| compound | symmetry | theory | result |
|---|---|---|---|
| Ca3HfRh4 | No. 123 | r2SCAN meta-GGA | imaginary part of the dielectric constant due to interband transitions at 0.5 eV 94; imaginary part of the dielectric constant due to interband transitions at 0.75 eV 52; imaginary part of the dielectric constant due to interband transitions at 1 eV 33; imaginary part of the dielectric constant due to interband transitions at 1.25 eV 18; imaginary part of the dielectric constant due to interband transitions at 1.5 eV 14; imaginary part of the dielectric constant due to interband transitions at 2 eV 9.3 |
| Rh2PdAl8 | P-1 | r2SCAN meta-GGA | R at λ = 450 nm 48 %; R at λ = 550 nm 49 %; R at λ = 633 nm 52 %; R at λ = 650 nm 53 % |